Task: estimate the transition-state theory on ωB97M-V//r2SCAN+rVV10 result for the reaction O-InMe2* + H2O + H2O → O-InMe(OH)* + CH4 + H2O (co-reactant's ligand exchange; following O-H* + InMe3 → O-InMe2* + CH4; the grafted In is bonded to one O and one OH of the surface) on α-cristobalite SiO2(101) terminated by 4.9 non-geminal single silanol groups per nm² (in-plane supercell area 1.63 nm²) (remark: r2SCAN+rVV10 missed its lab check on barriers).
Answer: log k (base 10, s⁻¹) referenced to the adsorbed state, T = 100 °C -3.4, log k (base 10, s⁻¹) referenced to the adsorbed state, T = 200 °C 0.0, log k (base 10, s⁻¹) referenced to the adsorbed state, T = 300 °C 2.3 and log k (base 10, s⁻¹) referenced to the adsorbed state, T = 400 °C 3.9

Q: What does transition-state theory on r2SCAN+rVV10 give for the reaction O-H* + SiH3(NiPr2) → O-SiH3* + HNiPr2 (first ligand exchange) on Si(100)-(2×1) fully terminated by H–Si–Si–OH dimers, all oriented the same way along the row (A_cell = 1.18 nm²) (remark: this method missed its lab check on barriers)?
A: The decadic logarithm of the unimolecular rate constant (s⁻¹) for reaction of the adsorbed complex at 100 °C is 6.5, the decadic logarithm of the unimolecular rate constant (s⁻¹) for reaction of the adsorbed complex at 200 °C is 7.7, the decadic logarithm of the unimolecular rate constant (s⁻¹) for reaction of the adsorbed complex at 300 °C is 8.4 and the decadic logarithm of the unimolecular rate constant (s⁻¹) for reaction of the adsorbed complex at 400 °C is 9.0.

Task: estimate the transition-state theory on rev-vdW-DF2//r2SCAN+rVV10 result for the reaction BH3(g) → BH2* + H* (dissociative adsorption) at the two atoms of one dimer (bare Ge and bare Ge) on bare silicon (001) wafer surface, 2×1 reconstructed (in-plane supercell area 2.36 nm²) (remark: r2SCAN+rVV10 missed its lab check on barriers).
Answer: log k (base 10, s⁻¹) referenced to the adsorbed state, T = 400 °C 12.2